{"formula": "HfZrO4", "sg": "Cmmm", "case": "Ba on the Hf site", "xc": "r2SCAN", "remark": "this charge state isn't settled", "nearest-neighbour distance d_NN of Ba (neighbour: O), charge -2 [Å]": 2.40, "Ba off-site displacement, q = -2 [Å]": 0.36}